First-principles data

According to HSE06, a Si dangling bond (backed by two Ge and one Si) with added NH2 near the interface of HfO2/SiO2 on Si0.75Ge0.25(001) strained to Si (0.6 Å into the Si0.75Ge0.25 from interface 4, the lower (001) face of Si0.75Ge0.25 against SiO2) (remark: one site in one model; shallow levels aren't counted; a lower structure may be missing; the passivant also bonds to other atoms) has a stable charge across the gap of Si0.75Ge0.25 of 0.00 e.